First-principles data

Q: What does PBEsol give for B1 NaH?
A: The unit-cell parameter a is 4.795 Å, the ρ_calc is 1.446 g/cc, the average nearest-neighbor distance is 2.397 Å, the d_min(Na–first shell) is 2.397 Å and the longest Na–neighbour distance in the first coordination sphere is 2.397 Å.
Measurements on NaH (Fm-3m) find a = 4.89 Å (rock salt) and a density of 1.39 g/cm³ (298 K).

Q: What does r2SCAN give for WMoGe2Si2 (Cm, monoclinic) (+2.4% equibiaxial strain in (010))?
A: The unit-cell parameter a is 8.850 Å, the b lattice parameter is 3.228 Å, the lattice parameter c is 6.687 Å, the ρ_calc is 9.034 g/cc, the average nearest-neighbor distance is 2.650 Å and the d_min(Si–first shell) is 2.647 Å.

Q: What does PBEsol give for PdAuSn8 (C222, orthorhombic) (+0.8% equibiaxial strain in (010))?
A: The unit-cell parameter a is 6.507 Å, the b lattice parameter is 11.40 Å, the lattice parameter c is 6.539 Å, the ρ_calc is 8.578 g/cc, the average nearest-neighbor distance is 2.798 Å and the d_min(Sn–first shell) is 2.784 Å.

Q: What does r2SCAN give for tetragonal PbTiO3 (P4mm, tetragonal)?
A: The unit-cell parameter a is 3.867 Å, the lattice parameter c is 4.363 Å, the ρ_calc is 7.714 g/cc, the average nearest-neighbor distance is 1.994 Å, the d_min(O–first shell) is 1.761 Å and the longest O–neighbour distance in the first coordination sphere is 1.977 Å.
Measurements on PbTiO3 (P4mm) find a = 3.905, c = 4.152 Å (tetragonal, 298 K) and a density of 7.82 g/cm³ (macedonite, tetragonal perovskite).